[VASP (PBEsol with hybrid band edges)] crystal of GaAs with zinc doping of 10^18.3 per cm³, thermally annealed at 550 °C following 720 °C growth at anion share 0.9 under hydrogen at 10^−1 bar: log10 of the holes per cm³ = 18.29, acceptor level = 0.0223 eV, log10 of the solubility per cm³ = 19.91, supersaturation = -0.649 eV
[VASP (PBEsol)] MoTe2 containing 10^15.8 Sb atoms/cm³, grown at 800 °C and anion richness 0 (0 = anion-poor, 1 = anion-rich): log10 of the holes per cm³ = 15.78, supersaturation = -0.927 eV
[VASP (PBEsol)] AlSb containing 10^18.5 Zn atoms/cm³, grown at 900 °C and anion richness 0.67 (0 = anion-poor, 1 = anion-rich): log10 of the holes per cm³ = 18.50, acceptor level = 0.0303 eV, supersaturation = -0.892 eV
[our DFT code (r2SCAN)] GaSe doped with cadmium (10^17.25 cm⁻³) and oxygen (10^16 cm⁻³) at a growth temperature of 575 °C and an anion share of 1: log10 of the holes per cm³ = 16.93, acceptor level = 0.124 eV, supersaturation = 0.205 eV
[VASP (PBEsol with hybrid band edges)] MoS2 containing 10^16.65 Ta atoms/cm³, grown at 400 °C and anion richness 1 (0 = anion-poor, 1 = anion-rich): log10 of the holes per cm³ = 16.09, log10 of the solubility per cm³ = 19.25, supersaturation = -0.561 eV
[VASP (PBEsol)] gallium-doped Ge–10% Si alloy grown at 900 °C with a dopant concentration of 10^19.92 cm⁻³: log10 of the holes per cm³ = 19.92, log10 of the solubility per cm³ = 20.93, supersaturation = -0.687 eV
[our DFT code (r2SCAN)] WS2 containing 10^19 Ta atoms/cm³, grown at 900 °C and anion richness 0.4 (0 = anion-poor, 1 = anion-rich): log10 of the holes per cm³ = 18.40, supersaturation = -0.929 eV
[our DFT code (r2SCAN)] GaSb–AlSb alloy (40% AlSb) doped with Zn to 10^20.35 cm⁻³, grown at 695 °C, anion share 0.75 and a hydrogen partial pressure of 10^−4 bar, with a post-growth anneal at 350 °C: log10 of the holes per cm³ = 20.35, log10 of the solubility per cm³ = 20.73, supersaturation = -0.275 eV
[HSE06 defect energies in mass action] 4H-SiC crystal grown in hydrogen (10^−1 bar, 2175 °C, anion share 1) with Al incorporated at 10^20.23 cm⁻³ (remark: hydrogen from H2 or its compound with the anion, whichever gives it the lower chemical potential): log10 of the holes per cm³ = 19.26, log10 of the solubility per cm³ = 20.28, supersaturation = -0.0429 eV
[VASP (PBEsol with hybrid band edges)] CuBr with 10% CuI, doped with 10^17.9 cm⁻³ Li, grown at 200 °C with anion share 0.95: log10 of the holes per cm³ = 16.28, acceptor level = 0.229 eV, log10 of the compensating charge per cm³ = 18.68, supersaturation = -0.374 eV
[HSE (33% exact exchange) defect energies in mass action] GaAs, doped with 10^19.35 cm⁻³ Zn, grown at 900 °C with anion share 0.55: log10 of the holes per cm³ = 19.35, log10 of the compensating charge per cm³ = 15.1, supersaturation = -0.383 eV
[VASP (PBEsol with hybrid band edges)] GaAs containing 10^18.16 Be atoms/cm³, grown at 600 °C and anion richness 0.7 (0 = anion-poor, 1 = anion-rich): log10 of the holes per cm³ = 18.16, acceptor level = 0.0202 eV, log10 of the compensating charge per cm³ = 14.53, supersaturation = -0.589 eV
[HSE06 defect energies with mass action] WSe2, doped with 10^20.7 cm⁻³ Nb, grown at 1100 °C with anion share 0.5: log10 of the holes per cm³ = 20.70, supersaturation = -0.228 eV
[our DFT code (r2SCAN)] cubic-phase BN containing 10^18.78 Be atoms/cm³ after growth at 1700 °C with anion share 1: log10 of the holes per cm³ = 18.09, supersaturation = -0.792 eV
[HSE (33% exact exchange) defect energies in mass action] AlSb containing 10^19.85 Zn atoms/cm³, grown at 700 °C and anion richness 0.75 (0 = anion-poor, 1 = anion-rich): log10 of the holes per cm³ = 19.85, log10 of the solubility per cm³ = 20.01, supersaturation = -0.0684 eV
[VASP (PBEsol with hybrid band edges)] ZnTe, doped with 10^18.2 cm⁻³ As, grown at 720 °C with anion share 0.2: log10 of the holes per cm³ = 18.02, acceptor level = 0.0495 eV, supersaturation = -0.304 eV
[VASP (PBEsol with hybrid band edges)] carbon-doped GaP with a dopant concentration of 10^17.7 cm⁻³, annealed at 500 °C after growth at 700 °C, an anion share of 0.2 and a hydrogen pressure of 10^−2 bar: log10 of the holes per cm³ = 17.49, acceptor level = 0.0392 eV, supersaturation = 1.17 eV
[our DFT code (r2SCAN)] Be-doped (10^19.05 cm⁻³) GaAs alloyed with 40% GaP and grown at 850 °C with an anion share of 0.4: log10 of the holes per cm³ = 19.05, log10 of the solubility per cm³ = 20.34, supersaturation = -0.614 eV
[VASP (PBEsol)] GaSb doped with zinc (10^16.5 cm⁻³) and oxygen (10^15 cm⁻³) at a growth temperature of 700 °C and an anion share of 0.05: log10 of the holes per cm³ = 19.73, log10 of the compensating charge per cm³ = 15.83, log10 of the solubility per cm³ = 11.73, supersaturation = 0.411 eV
[our DFT code (r2SCAN)] 4H polytype of SiC containing 10^20.1 Al dopant atoms/cm³ after growth at 2200 °C with anion share 1: log10 of the holes per cm³ = 19.57, log10 of the solubility per cm³ = 20.65, supersaturation = -0.588 eV
[our DFT code (r2SCAN)] Ge:Ga (N_Ga = 10^20.2 cm⁻³, T_growth = 900 °C): log10 of the holes per cm³ = 20.20, supersaturation = -0.615 eV
[VASP (PBEsol with hybrid band edges)] ZnTe, doped with 10^17.75 cm⁻³ P, grown at 1000 °C with anion share 0.2: log10 of the holes per cm³ = 17.66, acceptor level = 0.0447 eV, supersaturation = -0.831 eV
[VASP (PBEsol with hybrid band edges)] CdTe, doped with 10^19.2 cm⁻³ As, grown at 1000 °C with anion share 0.55: log10 of the holes per cm³ = 18.42, log10 of the compensating charge per cm³ = 18.79, supersaturation = 0.242 eV
[VASP (PBEsol with hybrid band edges)] SnS containing 10^18 Na atoms/cm³, grown at 700 °C and anion richness 1 (0 = anion-poor, 1 = anion-rich): log10 of the holes per cm³ = 19.87, acceptor level = 0.00140 eV, log10 of the compensating charge per cm³ = 14.64, supersaturation = -0.696 eV